Crystal, Space group, Case, Functional, Remark, net magnetic moment of the simulation cell (spin only) [Bohr magnetons], max. atomic spin moment ms [Bohr magnetons]
In8P4As3Sb, P3m1, "neutral P vacancy (site 3 of 4), 48-atom cell", LDA, doubtful, 0.000, 0.000